Simulation summary

With rev-vdW-DF2, we obtain for the reaction MoCp(CO)2(NO)* → Mo(cyclo[CCHCHCHCH])(CO)2(NO)* + H* on Mo(110) (remark: it probably has a faster way to split) a C-H bond length in the transition state (breaking bond) of 1.59 Å, a magnitude of the imaginary frequency at the transition state in the rigid-slab approximation of 842 cm^-1, a q_ads(TS), net Bader charge of -3.00 e and a zero-point energy correction to the forward activation energy of -0.19 eV.

With rev-vdW-DF2, we obtain for c-[C(CH(CH3)2)CH2CH2C(CH3)CHCH]* → c-[C(CH(CH3)2)CHCH2C(CH3)CHCH]* + H* on Ru(10-11) a C-H bond length in the transition state (breaking bond) of 1.38 Å, a magnitude of the imaginary frequency at the transition state in the rigid-slab approximation of 338 cm^-1, a q_ads(TS), net Bader charge of -0.33 e and a zero-point energy correction to the forward activation energy of -0.06 eV.

Calculations on CHCH2CCCHCHC(ads) → CHCHCCCHCHC(ads) + H(ads) on the Ir(211) surface with rev-vdW-DF2 yield a C-H bond length in the transition state (breaking bond) of 1.63 Å, a magnitude of the imaginary frequency at the transition state in the rigid-slab approximation of 816 cm^-1, a q_ads(TS), net Bader charge of -0.75 e and a zero-point energy correction to the forward activation energy of -0.17 eV.

With rev-vdW-DF2, we obtain for the reaction cyclo[CCHCH2CHCHCHCH2CH]* → cyclo[CCCH2CHCHCHCH2CH]* + H* on Rh(111) a C-H bond length in the transition state (breaking bond) of 1.57 Å, a magnitude of the imaginary frequency at the transition state in the rigid-slab approximation of 815 cm^-1, a q_ads(TS), net Bader charge of -0.39 e and a zero-point energy correction to the forward activation energy of -0.13 eV.